| Compound | Space group | Theory | Mean Bader effective charge Q_B of Ti [e] | Mean Bader effective charge Q_B of Mo [e] | Mean Bader effective charge Q_B of Bi [e] |
|---|---|---|---|---|---|
| Bi2MoTi4 | I4/mcm, no. 140 | r2SCAN | 1.05 | -1.74 | -1.23 |